DFT results

| crystal | symmetry | system | theory | result |
|---|---|---|---|---|
| AlB2-type ScB2 | P6/mmm | +1.5% shear strain between [11-20] and [1-100] | WC | near-Fermi-level density of states (DOS, window half-width ≈ 0.2 eV) 0.307 states/eV per atom; average vF 6.027 10⁵ m/s |
| LiCu₂ | No. 191 | - | r2SCAN | near-Fermi-level density of states (DOS, window half-width ≈ 0.2 eV) 0.266 states/eV per atom; average vF 10.39 10⁵ m/s; VRH shear modulus G 23.14 GPa; isotropic Young's modulus in the Voigt–Reuss–Hill (VRH) scheme 63.71 GPa; second-order elastic constant C11 155.4 GPa; second-order elastic constant C12 75.89 GPa |
| L12 YPt₃ | - | (001) in-plane biaxial strain of -1% | PBEsol | near-Fermi-level density of states (DOS, window half-width ≈ 0.2 eV) 0.678 states/eV per atom; average vF 4.086 10⁵ m/s; direction-averaged Drude plasma frequency 5.020 eV; free-carrier plasma energy in the ab plane 5.033 eV; free-carrier plasma energy in the c direction 4.994 eV; bulk resistivity × MFP, directional mean 10.22 10⁻¹⁶ Ω m² |
| NaAg₂ | No. 227 | - | WC | near-Fermi-level density of states (DOS, window half-width ≈ 0.2 eV) 0.278 states/eV per atom |